Computed values

CdKNaO<sub>2</sub> (C2/m)
functional: MACE-MPA-0 (machine-learned potential)
enthalpy of formation: -1.27 eV atom⁻¹

Al<sub>2</sub>Hf<sub>3</sub>Zn (P4/mmm)
functional: r²SCAN+rVV10+SOC
enthalpy of formation: -0.32 eV atom⁻¹